[DD-PBE0 on HSE06 geometries] wurtzite AlN (P63mc), Ge on Al's site next to Ge on Al's site, charge +1, spin 1/2, about Cs symmetry, nucleus: Al with 4 N at 1.88 to 1.90 Å, 3.16 Å from the atom with the most spin, mean of 2 alike (remark: this charge is never the stable one): ²⁷Al nuclear quadrupole coupling constant (NQCC) = -2.20 MHz, ∫(ρ↑ − ρ↓) dV over the atom's Voronoi cell = 0.009 electrons
[r2SCAN meta-GGA] tantalum nitride TaN (P-62m, No. 189), bound He–vacancy pair, with the vacancy on the Ta site,, most stable Ta vacancy site, He with 6 N and 2 Ta neighbors (remark: not checked against measurements): vacancy trapping energy of interstitial helium neglecting zero-point energy (positive when trapping is favorable) = 4.03 eV, interstitial He–vacancy binding energy including zero-point energy (positive = attractive) = 4.02 eV
[ωB97M-V//ωB97X-D3(BJ)] the gas-phase dissociative ionization e⁻ + RuH(iPr-amd)(CO)2 → Ru(iPr-amd)(CO)2⁺ + H + 2 e⁻, iPr-amd: N,N'-diisopropylacetamidinato (remark: not checked against measurements; a ground state's spin is unsure): 0 K thermochemical limit for the reaction = 9.71 eV
[ωB97M-V//r2SCAN+rVV10 with a CCSD(T) cluster correction] hydrogen-covered germanium (001) 2×1 surface, reaction GeCl2(g) + H* → GeHCl2* (insertion in a surface bond) at a surface Sn atom next to Ge, A = 2.56 nm² per surface cell (remark: not checked against measurements): activation barrier from the adsorbed state = 1.09 eV, ETS − E(separated reactants) = 0.35 eV, activation energy for the back reaction = 1.65 eV, overall reaction barrier, maximum energy rise from any state to a subsequent state = 1.09 eV